{"compound": "RbHgAsO₄", "space_group": "I4̄", "method": "HSE06", "energy of formation [eV per atom]": -1.20}
{"compound": "Ir2MnSn", "space_group": "Fm-3m", "method": "r2SCAN", "volume [Å³ per atom]": 15.5}
{"compound": "TlInSi2Se6", "space_group": "P1", "method": "r2SCAN+rVV10", "volume [Å³ per atom]": 27.1}
{"compound": "LaEuFe₂O₆ (lanthanum europium iron oxide)", "space_group": "Pmn2₁", "method": "r2SCAN+U", "volume [Å³ per atom]": 11.9}
{"compound": "ScW₂Re₂B₅ (scandium tungsten rhenium boride)", "space_group": "Cmcm", "method": "r2SCAN", "volume [Å³ per atom]": 10.4}
{"compound": "Ti-Tc-Pt compound Ti₂TcPt", "space_group": "Fm3̄m", "method": "r2SCAN", "shear modulus [GPa]": 86, "Young's modulus [GPa]": 227}
{"compound": "LiInSe2", "space_group": "Pna21", "method": "r2SCAN", "volume [Å³ per atom]": 26.4}
{"compound": "Re3Si4As3", "space_group": "Im-3m", "method": "PBE", "energy of formation [eV per atom]": -0.08}
{"compound": "AlOSCl₅", "space_group": "P2₁/m", "method": "r2SCAN+D4", "density [g/cm³]": 1.78, "energy above competing phases [meV/atom]": 57}
{"compound": "Sc2TiRh4Be", "space_group": "P4/mmm", "system": "no spin", "method": "r2SCAN", "shear modulus [GPa]": 68, "Young's modulus [GPa]": 181}
{"compound": "Cs₃W₂Br₉ (cesium tungsten bromide)", "space_group": "R3m", "method": "r2SCAN", "net moment [μB per atom]": 0.00}
{"compound": "bunsenite (NiO)", "method": "r2SCANh", "calculated band gap [eV]": 4.02, "experiment": "band gap 3.6 eV"}